DFT results

Compound	Symmetry	Case	Method	Remark	Substitution energy [eV]
Zn3Al	I4/mmm	In substituting for Al, 1 in 8	MS0	doubtful: it includes the strain energy of another functional's geometry	0.5